Simulation summary

Within r²SCAN+SOC, Zr at the Ta position in AgTaHf in P4/nmm (1 in 8) is found to have a density of states within about 0.4 eV of the Fermi energy of 0.807 states/eV per atom.